Calculated properties

Q: What does r2SCAN+rVV10 give for a C atom (bonded to H, N and C; one of 2 alike) of intact adsorbed pyridine on O-covered Ir(111) (0.25 ML, fcc sites, 2×2) (surface concentration Γ = 0.98 nm⁻²) (remark: at best metastable, as a reacted form is lower)?
A: The C-H bond distance is 1.08 Å, the C-N bond distance is 1.35 Å, the d(C–C) is 1.38 Å and the vertical distance above the highest heavy atom of the adsorbate-free surface is 1.7 Å.

Task: estimate the ωB97X-D3(BJ) result for the reactant complex of the gas-phase protolysis PtCl2(CO)2 + HN(CH3)2 → Pt(N(CH3)2)Cl(CO)2 + HCl (singlet).
Answer: r_Pt–Cl (bond cleaved in the reaction) 2.31 Å, Pt-Cl Mayer bond order (bond broken by the reaction) 0.76, r_H–N (bond cleaved in the reaction) 1.01 Å, H-N Mayer bond order (bond broken by the reaction) 0.95, d(Pt–N) for the bond formed by the reaction 2.71 Å and MBO of the Pt–N bond that forms in the reaction 0.04

Task: estimate the PBE0-D3(BJ)//ωB97X-D3(BJ) result for the gas-phase dissociative electron attachment e⁻ + C5F12 → n-C3F7⁻ + C2F5 (parent molecule: perfluoropentane) (remark: not checked against measurements).
Answer: E_th (thermochemical, 0 K) 1.62 eV

Task: estimate the HSE06 on r2SCAN geometries result for In2O3 in the Ia-3 structure with 2.08% substitution of O by Cl (9.5×10²⁰ cm⁻³) (neutral dopants arranged periodically, fixed undoped r2SCAN cell, without spin-orbit interaction) (remark: not checked against measurements).
Answer: Fermi energy referenced to the CBM (RBA, dopant-free host, same electron density) 1.201 eV and D(E_F) for rigid bands of the pure host at matched electron density 1.5e+21 per eV per cm³

Task: estimate the r2SCAN with HSE06 band edges result for Co on Cd's site in zinc-blende CdS in F-43m (remark: a further charge may be stable; this method missed its lab check).
Answer: maximum stable charge state 1 e and lowest charge state that is stable 0.00 e

Q: What does r²SCAN give for the P42/nmc tetragonal modification of ZrO2 (epitaxially strained to the (001) plane of the polar phase at +1% biaxial strain, in its own lowest-energy orientation) (remark: the same calculation in r2SCAN+rVV10 missed its lab check)?
A: The total energy relative to the ferroelectric orthorhombic (Pca2_1) film is 36.9 meV per formula unit.

Task: estimate the PBEsol result for Yb-doped monoclinic ZrO2 (P21/c) with Yb on 6.25% of cation sites and charge-compensating vacancies on 1.56% of O sites (zero stress, one Zr30Yb2O63 special quasirandom structure (SQS)) (remark: not checked against measurements).
Answer: average high-frequency dielectric constant ε_∞ 5.21

Q: What does scalar-relativistic PBE0 give for a free pair of neutral vanadium and tantalum atoms (lowest-energy electronic solution found, vs. two non-interacting atoms) (remark: not checked against measurements)?
A: The interatomic potential energy U(r) at r = 0.3 Å is 9350.3 eV, the interatomic potential energy U(r) at r = 0.35 Å is 6224.6 eV, the interatomic potential energy U(r) at r = 0.4 Å is 4234.4 eV, the interatomic potential energy U(r) at r = 0.45 Å is 2943.2 eV, the interatomic potential energy U(r) at r = 0.5 Å is 2099.0 eV and the interatomic potential energy U(r) at r = 0.6 Å is 1136.5 eV.

Q: What does r2SCAN+rVV10 give for a free-standing HfO2 slab (parent phase: antipolar orthorhombic Pbca, orientation: (211), cation layers: 5) (indexed using lattice parameters 10.0, 5.2 and 5.0 Å, applied biaxial strain of +3%, nothing adsorbed) (remark: not checked against measurements)?
A: The γ_surf (mean of both faces, relative to the equally strained crystal) is 1.73 J/m2, the total energy referenced to the zero-strain bulk monoclinic phase (space group P21/c) is 611.2 meV per cation, the ΔE_bulk of the parent crystal at the same strain vs. the strain-free m-phase (P21/c) is 98.5 meV per cation and the absolute difference in E_vac between the top and bottom surfaces is 0.70 eV.

Task: estimate the harmonic transition-state theory on RPBE//rev-vdW-DF2 result for the reaction AlH3Cl* + ScCl2* → AlH2Cl* + ScHCl2* on the Al/Sc-terminated Al3Sc(111) surface (remark: the barrier may be too low, as DFT didn't follow the whole path).
Answer: log10 of the reverse rate constant in s⁻¹ at 300 °C, per site at unit coverages 10.4

Q: What does r²SCAN give for an In atom (neighbours O at 2.06, 2.08, 2.14, 2.25 and 2.38 Å; nearest metal In at 3.19 Å; 2.09 Å from the defect) at an O vacancy (charge +1; the missing O was bonded to 4 In; nearest metals In at 2.1 Å, In at 2.1 Å, In at 2.4 Å, In at 2.4 Å and Ga at 3.8 Å) in amorphous In-Ga oxide (In:Ga = 2:1) (remark: not checked against measurements; a learned potential made the glass; it may ionize in a larger cell; this method's Ga and In couplings were 30 to 70% too small in two measured radicals; the isotropic part lacks core polarization)?
A: The isotropic hyperfine interaction with the indium-115 nucleus is 993 MHz, the principal hyperfine parameter A_ii of ¹¹⁵In (smallest in magnitude) is 947 MHz, the ¹¹⁵In hyperfine interaction along the principal axis of second-strongest coupling is 953 MHz and the largest-magnitude principal value of the ¹¹⁵In hyperfine tensor is 1079 MHz.

Task: estimate the optB88-vdW//rev-vdW-DF2 result for the reaction Ta(CH3O)5(g) + 4 [Al(N(CH3)2)3]2(g) → Al3Ta(s) + 5 Al(N(CH3)2)2(CH3O)(g) + 14 CH3NCH2(g) + 7 H2(g) (remark: this method missed its lab check, putting depositions too far uphill).
Answer: ΔE_rxn (electronic) 27.97 eV, reaction Gibbs energy at 200 °C with all gaseous species at partial pressures of 1 bar 8.74 eV, reaction Gibbs energy at 300 °C with all gaseous species at partial pressures of 1 bar 5.31 eV and reaction Gibbs energy at 400 °C with all gaseous species at partial pressures of 1 bar 1.87 eV